Relaxed structures from a DFT study of Ga on Al's site at the perfect basal screw dislocation in AlN (P63mc)

They can include metastable forms and reference structures, such as a clean host or a free molecule. Learned potentials proposed many of the starting structures, and made any amorphous part.

The defect in the dipole's cell (Al287GaN288, charge -1, net moment 1 μB), relaxed in r2SCAN:
576
Lattice="16.2484 -14.9327 1.5532 16.1962 14.9327 -1.5536 0 0 12.4276" pbc="T T T"
N 22.73 7.167 -0.633
Al 10.129 7.77 -0.61
Al 22.741 5.251 -0.539
Al 20.938 7.763 -0.459
Al 11.93 10.251 -0.47
Al 11.942 5.288 -0.384
N 11.926 7.184 -0.444
N 17.324 7.188 -0.353
Al 15.53 7.775 -0.357
N 15.529 9.67 -0.37
N 20.936 9.666 -0.448
Al 17.325 10.258 -0.357
N 15.537 4.696 -0.268
N 20.933 4.709 -0.341
Al 17.331 5.292 -0.269
N 17.32 12.155 -0.295
Al 15.526 12.746 -0.283
N 11.926 2.194 -0.152
Al 20.914 2.806 -0.165
N 17.309 2.206 -0.077
Al 15.526 2.798 -0.108
N 15.553 -0.289 0.136
Al 17.34 0.308 0.121
Al 29.044 2.809 0.147
N 20.932 -0.3 0.211
Al 11.957 0.291 0.17
N 3.774 2.2 0.173
N 17.351 -2.777 0.302
Al 15.56 -2.185 0.276
Al 22.698 0.347 0.285
N 11.963 -2.793 0.365
Al 20.953 -2.19 0.393
N 10.197 -0.308 0.359
Al 10.175 -2.195 0.51
N 25.37 2.127 0.546
Al 7.443 2.787 0.513
N 10.166 -5.268 0.632
Al 22.76 -4.665 0.619
N 22.745 -2.77 0.592
N 7.441 4.682 0.575
Al 25.439 5.313 0.649
N 26.381 -5.266 0.907
Al 6.534 -4.676 0.942
Al 9.225 5.274 0.948
N 9.215 7.172 0.929
Al 23.637 7.766 0.898
N 6.52 -2.773 0.965
Al 26.393 -2.193 1.006
N 23.668 4.702 1.027
N 26.43 -0.325 1.119
N 20.024 7.189 1.114
Al 12.835 7.771 1.117
N 12.837 9.662 1.093
Al 20.026 10.251 1.121
N 28.185 -2.796 1.167
Al 4.729 -2.201 1.172
N 9.177 2.187 1.24
Al 23.659 2.789 1.166
N 12.848 4.692 1.198
Al 20.034 5.291 1.215
N 14.63 7.183 1.198
Al 18.23 7.773 1.191
N 18.228 9.67 1.19
Al 14.629 10.256 1.184
Al 6.48 0.321 1.302
Al 28.173 0.301 1.349
N 18.235 4.702 1.292
Al 14.64 5.287 1.269
N 14.632 12.15 1.256
Al 18.223 12.74 1.267
N 4.717 -0.302 1.367
N 31.777 -0.289 1.404
Al 1.117 0.303 1.443
N 20.005 2.209 1.442
Al 12.838 2.797 1.388
Al 18.226 2.802 1.449
N 14.624 2.203 1.462
N 14.643 -12.727 1.645
Al 18.242 -12.132 1.682
N 12.872 -0.297 1.739
N 18.246 -0.288 1.697
Al 14.651 0.302 1.671
Al 20.034 0.318 1.72
N 28.166 2.207 1.696
N 18.262 -10.234 1.83
Al 14.671 -9.642 1.842
N 14.662 -2.778 1.845
Al 18.256 -2.185 1.846
Al 4.683 2.805 1.77
N 12.884 -10.229 1.907
Al 20.052 -9.639 1.921
N 14.667 -7.744 1.914
Al 18.26 -7.156 1.928
N 18.261 -5.262 1.924
Al 14.665 -4.672 1.92
N 20.045 -2.781 1.946
Al 12.868 -2.193 1.89
Al 9.221 0.272 1.905
N 6.436 2.174 1.931
Al 26.399 2.836 1.932
N 20.053 -7.747 2.014
Al 12.872 -7.15 1.986
N 12.873 -5.259 2.004
Al 20.057 -4.674 1.997
N 23.713 -0.279 1.962
N 9.236 -2.778 2.108
N 26.398 4.722 2.134
Al 6.507 5.269 2.117
N 9.238 -7.726 2.192
Al 23.669 -7.168 2.229
N 23.674 -5.27 2.194
Al 9.248 -4.682 2.201
Al 23.677 -2.17 2.155
Al 25.467 -4.674 2.445
N 7.45 -5.259 2.474
N 25.457 -2.782 2.516
Al 7.453 -2.192 2.508
N 22.727 7.176 2.483
Al 10.13 7.766 2.498
N 10.157 4.684 2.55
Al 22.739 5.268 2.596
Al 11.929 10.251 2.637
N 3.819 -2.783 2.727
Al 29.085 -2.19 2.747
N 7.498 -0.295 2.712
Al 25.455 0.336 2.651
Al 11.943 5.287 2.723
N 11.927 7.181 2.664
Al 20.935 7.766 2.651
N 15.531 9.668 2.739
N 20.935 9.668 2.66
Al 10.152 2.798 2.781
N 15.541 4.696 2.839
N 20.939 4.709 2.775
Al 17.337 5.289 2.837
N 17.327 7.186 2.753
Al 15.532 7.773 2.75
Al 17.326 10.257 2.751
N 17.322 12.153 2.813
Al 15.528 12.744 2.827
N 29.104 -0.297 2.883
N 22.683 2.195 2.871
N 2.023 -0.293 2.973
Al 3.805 0.309 2.968
Al 30.877 0.302 2.978
N 11.925 2.194 2.955
N 17.323 2.207 3.026
Al 15.535 2.798 2.997
Al 20.928 2.807 2.958
N 17.347 -12.731 3.21
Al 15.56 -12.133 3.212
N 15.558 -0.287 3.242
Al 17.346 0.309 3.226
Al 29.098 2.81 3.245
N 20.945 -0.296 3.316
Al 11.957 0.292 3.277
N 3.776 2.2 3.28
N 15.576 -10.235 3.375
Al 17.363 -9.642 3.392
N 17.353 -2.775 3.407
Al 15.562 -2.185 3.382
Al 22.718 0.335 3.396
N 25.427 2.213 3.412
N 20.959 -10.23 3.474
Al 11.981 -9.626 3.489
N 11.965 -7.73 3.547
N 17.361 -7.747 3.473
Al 15.568 -7.154 3.466
N 15.567 -5.26 3.473
Al 17.361 -4.67 3.469
N 11.964 -2.788 3.472
Al 20.958 -2.189 3.498
N 10.197 -0.307 3.466
Al 20.963 -7.163 3.584
N 20.966 -5.267 3.566
Al 11.964 -4.68 3.565
Al 10.175 -2.194 3.617
Al 7.442 2.787 3.621
Al 10.163 -7.153 3.722
N 10.168 -5.255 3.743
Al 22.76 -4.668 3.723
N 22.747 -2.772 3.694
N 7.441 4.683 3.683
Al 25.454 5.292 3.733
N 22.755 -7.766 3.756
N 26.383 -5.273 4.015
N 9.215 7.171 4.037
Al 23.643 7.763 4.009
Al 6.534 -4.674 4.052
N 6.52 -2.772 4.074
Al 26.389 -2.18 4.104
N 23.684 4.69 4.142
Al 9.226 5.274 4.056
N 26.426 -0.3 4.204
N 20.023 7.187 4.223
Al 12.834 7.772 4.224
N 12.835 9.663 4.201
Al 20.025 10.251 4.23
N 28.18 -2.792 4.272
Al 4.728 -2.201 4.281
N 9.176 2.188 4.348
Al 23.73 2.77 4.317
N 12.847 4.692 4.305
Al 20.036 5.289 4.328
N 14.628 7.183 4.304
Al 18.23 7.772 4.299
N 18.227 9.669 4.298
Al 14.628 10.256 4.291
Al 6.479 0.321 4.409
Al 28.183 0.299 4.445
N 18.237 4.702 4.401
Al 14.639 5.287 4.374
N 14.627 12.151 4.363
Al 18.222 12.74 4.376
N 4.716 -0.302 4.476
N 31.78 -0.292 4.517
Al 12.839 2.797 4.493
Al 1.12 0.303 4.553
N 14.625 2.202 4.564
N 20.016 2.209 4.553
Al 18.234 2.801 4.558
N 14.679 -12.731 4.75
Al 18.245 -12.133 4.79
N 12.873 -0.296 4.846
N 18.249 -0.287 4.802
Al 14.652 0.302 4.777
Al 20.038 0.317 4.827
N 28.205 2.202 4.769
N 18.263 -10.234 4.937
Al 14.681 -9.638 4.947
Al 4.681 2.805 4.878
Al 26.44 2.831 4.898
N 12.897 -10.226 5.006
Al 20.053 -9.64 5.027
N 14.671 -7.742 5.019
Al 18.261 -7.157 5.035
N 18.261 -5.263 5.03
Al 14.666 -4.672 5.027
N 14.663 -2.778 4.951
N 20.045 -2.783 5.049
Al 12.869 -2.192 4.998
Al 18.258 -2.184 4.952
Al 9.221 0.273 5.012
N 6.435 2.175 5.039
N 20.053 -7.748 5.12
Al 12.875 -7.151 5.092
N 12.875 -5.26 5.11
Al 20.057 -4.675 5.102
N 23.711 -0.282 5.06
N 9.236 -2.774 5.217
N 26.42 4.717 5.212
Al 6.507 5.27 5.226
N 9.244 -7.74 5.289
Al 23.669 -7.171 5.335
N 23.675 -5.273 5.298
Al 9.248 -4.677 5.312
Al 23.674 -2.175 5.257
Al 25.466 -4.674 5.548
N 7.454 -5.261 5.583
N 25.456 -2.781 5.615
Al 7.453 -2.19 5.616
N 22.729 7.166 5.588
Al 10.128 7.769 5.606
Al 25.463 0.327 5.738
N 10.157 4.684 5.658
Al 22.748 5.248 5.709
Al 11.926 10.254 5.744
N 3.818 -2.783 5.835
N 7.498 -0.293 5.82
Al 11.942 5.288 5.83
N 11.926 7.184 5.771
Al 20.938 7.763 5.758
N 15.528 9.669 5.846
N 20.937 9.666 5.767
Al 29.08 -2.19 5.854
Al 10.152 2.799 5.889
N 15.536 4.696 5.945
N 20.94 4.704 5.885
Al 17.33 5.29 5.941
N 17.322 7.187 5.859
Al 15.529 7.774 5.857
Al 17.323 10.258 5.858
N 17.317 12.155 5.921
Al 15.522 12.746 5.935
N 29.093 -0.297 5.992
N 22.699 2.178 6.005
N 2.022 -0.293 6.085
Al 3.804 0.309 6.078
Al 30.87 0.301 6.087
N 11.926 2.194 6.061
N 17.312 2.205 6.124
Al 15.529 2.798 6.1
Al 20.943 2.799 6.08
N 17.353 -12.732 6.321
Al 15.569 -12.134 6.325
N 15.557 -0.289 6.348
Al 17.345 0.308 6.331
N 25.454 2.2 6.302
Al 29.089 2.802 6.348
N 20.934 -0.302 6.422
Al 11.957 0.292 6.383
N 3.775 2.2 6.391
N 15.578 -10.236 6.484
Al 17.365 -9.642 6.5
N 17.354 -2.777 6.512
Al 15.562 -2.185 6.489
Al 22.708 0.322 6.502
N 20.959 -10.229 6.582
Al 11.994 -9.626 6.591
N 17.362 -7.747 6.58
Al 15.569 -7.155 6.574
N 15.567 -5.261 6.581
Al 17.361 -4.671 6.576
N 11.964 -2.791 6.579
Al 20.953 -2.194 6.604
N 10.198 -0.306 6.573
N 11.972 -7.731 6.652
Al 20.961 -7.166 6.691
N 20.963 -5.272 6.672
Al 11.965 -4.683 6.672
Al 10.176 -2.193 6.725
Al 7.442 2.787 6.728
Al 10.167 -7.164 6.824
N 10.169 -5.263 6.848
Al 22.757 -4.676 6.826
N 22.74 -2.788 6.79
N 7.441 4.683 6.79
Al 25.451 5.273 6.824
N 22.755 -7.764 6.864
N 26.379 -5.267 7.123
N 9.214 7.173 7.144
Al 23.646 7.759 7.109
Al 6.535 -4.674 7.159
N 6.52 -2.772 7.181
Al 26.379 -2.187 7.206
N 23.691 4.662 7.245
Al 9.225 5.275 7.163
N 26.401 -0.312 7.301
N 20.017 7.189 7.325
Al 12.832 7.776 7.332
N 12.831 9.668 7.31
Al 20.024 10.251 7.336
N 28.173 -2.789 7.379
Al 4.729 -2.2 7.388
N 12.846 4.692 7.412
Al 20.022 5.292 7.427
N 14.626 7.185 7.411
Al 18.226 7.774 7.404
N 18.226 9.671 7.404
Al 14.624 10.259 7.398
Al 6.479 0.322 7.517
N 9.176 2.188 7.455
Al 23.778 2.697 7.494
N 18.224 4.703 7.504
Al 14.637 5.288 7.481
N 14.619 12.154 7.471
Al 18.221 12.741 7.481
N 4.717 -0.302 7.583
N 31.77 -0.29 7.629
Al 28.159 0.292 7.553
N 19.976 2.204 7.645
Al 12.838 2.798 7.6
Al 1.112 0.303 7.663
N 14.623 2.202 7.67
Al 18.21 2.803 7.656
N 14.674 -12.732 7.859
Al 18.242 -12.134 7.903
N 18.241 -0.291 7.91
Al 14.652 0.301 7.883
Al 20.03 0.315 7.934
N 28.175 2.192 7.869
Al 26.407 2.8 7.894
N 18.262 -10.235 8.047
N 12.872 -0.297 7.952
Al 4.682 2.806 7.986
N 12.896 -10.233 8.114
Al 14.679 -9.642 8.055
Al 20.052 -9.64 8.136
N 14.671 -7.745 8.126
Al 18.26 -7.158 8.143
N 18.26 -5.265 8.138
Al 14.666 -4.674 8.134
N 14.662 -2.779 8.058
Al 12.869 -2.193 8.104
Al 18.256 -2.186 8.06
Al 9.221 0.274 8.119
N 6.435 2.175 8.147
N 20.053 -7.748 8.228
Al 12.875 -7.154 8.2
N 12.874 -5.262 8.217
Al 20.056 -4.679 8.209
N 20.043 -2.788 8.156
N 23.647 -0.325 8.16
N 9.237 -2.776 8.322
N 26.412 4.682 8.31
Al 6.507 5.271 8.333
N 9.246 -7.752 8.389
Al 23.669 -7.166 8.443
N 23.672 -5.266 8.409
Al 9.249 -4.679 8.416
Al 23.65 -2.195 8.362
N 7.456 -5.264 8.687
Al 25.465 -4.666 8.66
N 25.447 -2.768 8.728
Al 7.453 -2.191 8.723
N 22.722 7.171 8.684
Al 10.128 7.77 8.712
Al 25.382 0.285 8.798
N 10.156 4.684 8.765
Al 22.731 5.257 8.778
N 3.817 -2.783 8.941
N 7.499 -0.294 8.927
Al 11.942 5.288 8.937
N 11.925 7.183 8.878
Al 20.933 7.764 8.861
N 20.935 9.667 8.873
Al 11.92 10.264 8.851
Al 29.071 -2.183 8.963
N 25.101 2.138 8.984
Al 10.152 2.799 8.996
N 20.918 4.715 8.985
Al 17.328 5.292 9.049
N 17.322 7.188 8.967
Al 15.529 7.776 8.964
N 15.528 9.671 8.952
Al 17.323 10.259 8.964
N 17.317 12.156 9.026
Al 15.522 12.749 9.039
N 29.071 -0.289 9.104
N 22.547 2.157 9.098
N 15.534 4.697 9.052
N 2.021 -0.293 9.19
Al 3.804 0.309 9.184
Al 30.851 0.306 9.196
N 11.926 2.194 9.168
N 17.308 2.206 9.236
Al 15.525 2.799 9.209
Al 20.859 2.813 9.178
N 17.341 -12.731 9.432
Al 15.551 -12.136 9.44
Al 17.341 0.307 9.438
N 15.553 -0.289 9.455
N 20.911 -0.315 9.537
Al 11.957 0.292 9.49
N 3.773 2.2 9.497
Al 29.026 2.811 9.468
N 15.572 -10.237 9.595
Al 17.36 -9.643 9.609
N 17.352 -2.778 9.62
Al 15.561 -2.186 9.596
Al 22.675 0.331 9.605
N 20.959 -10.229 9.69
Al 11.98 -9.636 9.696
N 17.36 -7.748 9.688
Al 15.567 -7.157 9.682
N 15.566 -5.262 9.688
Al 17.36 -4.672 9.683
N 11.964 -2.791 9.685
Al 20.945 -2.197 9.716
N 10.198 -0.307 9.68
N 11.967 -7.738 9.757
Al 20.961 -7.164 9.799
N 20.963 -5.269 9.781
Al 11.963 -4.684 9.778
Al 10.176 -2.194 9.831
Al 7.442 2.787 9.834
Al 10.164 -7.167 9.926
Al 22.756 -4.67 9.941
N 22.737 -2.777 9.916
N 7.441 4.683 9.897
Al 25.455 5.267 9.925
N 22.755 -7.763 9.972
N 10.168 -5.265 9.952
N 26.378 -5.267 10.229
Al 23.645 7.752 10.211
Al 6.535 -4.678 10.264
N 6.521 -2.775 10.287
Al 26.367 -2.145 10.32
N 23.672 4.694 10.312
Al 9.225 5.275 10.269
N 9.214 7.173 10.251
N 26.36 -0.239 10.417
Al 23.747 2.773 10.364
N 20.018 7.193 10.435
Al 12.833 7.775 10.436
N 12.833 9.667 10.41
Al 20.025 10.25 10.442
N 28.158 -2.773 10.488
Al 4.729 -2.202 10.494
N 12.846 4.692 10.519
Al 20.023 5.298 10.536
N 14.627 7.185 10.518
Al 18.226 7.775 10.511
N 18.226 9.672 10.51
Al 14.626 10.26 10.503
Al 6.48 0.321 10.623
N 9.177 2.188 10.562
N 18.225 4.705 10.613
Al 14.638 5.288 10.589
N 14.623 12.155 10.575
Al 18.222 12.741 10.587
N 4.718 -0.303 10.688
N 31.77 -0.287 10.728
Al 28.132 0.318 10.665
Al 12.837 2.797 10.708
Al 1.111 0.304 10.766
N 14.623 2.202 10.78
N 19.963 2.204 10.77
Al 18.202 2.805 10.774
N 14.632 -12.725 10.972
Al 18.24 -12.133 11.008
N 18.234 -0.292 11.02
Al 14.651 0.301 10.991
Al 20.019 0.314 11.042
N 28.109 2.213 11.009
N 12.871 -0.298 11.06
Al 4.683 2.806 11.091
N 12.877 -10.228 11.229
N 18.261 -10.234 11.154
Al 14.667 -9.644 11.163
Al 20.051 -9.639 11.243
N 14.666 -7.746 11.233
N 18.259 -5.264 11.246
Al 14.665 -4.674 11.241
N 14.662 -2.779 11.165
Al 12.868 -2.194 11.212
Al 18.252 -2.187 11.169
Al 9.221 0.273 11.226
N 20.052 -7.747 11.336
Al 12.872 -7.154 11.305
Al 18.259 -7.158 11.25
N 12.873 -5.262 11.323
Al 20.055 -4.677 11.319
N 20.04 -2.786 11.27
N 23.697 -0.276 11.289
N 6.436 2.175 11.253
Ga 26.24 2.855 11.303
N 9.236 -2.779 11.429
Al 6.507 5.27 11.439
N 9.247 -7.753 11.49
N 23.675 -5.267 11.517
Al 9.248 -4.684 11.522
Al 23.667 -2.167 11.477
N 26.385 4.804 11.485
Al 23.67 -7.166 11.551
N 7.454 -5.268 11.793
Al 25.466 -4.664 11.763
N 25.454 -2.765 11.835
Al 7.454 -2.192 11.828
N 10.157 4.684 11.871
N 3.818 -2.783 12.047
N 7.499 -0.294 12.033
Al 25.427 0.32 12.034
Al 29.075 -2.18 12.067
Al 10.152 2.799 12.103
N 29.08 -0.284 12.199
N 22.655 2.186 12.172
N 2.022 -0.292 12.293
Al 3.805 0.309 12.288
Al 30.859 0.305 12.297
N 17.337 -12.73 12.534
Al 15.544 -12.134 12.539
N 15.569 -10.235 12.699
Al 17.359 -9.643 12.714
N 20.96 -10.229 12.795
Al 11.98 -9.623 12.816
N 17.359 -7.747 12.795
Al 15.564 -7.157 12.788
N 15.565 -5.262 12.795
Al 17.359 -4.672 12.791
N 11.97 -7.727 12.867
Al 20.963 -7.162 12.906
N 20.966 -5.266 12.888
Al 11.961 -4.687 12.885
Al 10.16 -7.174 13.035
N 22.755 -7.764 13.078
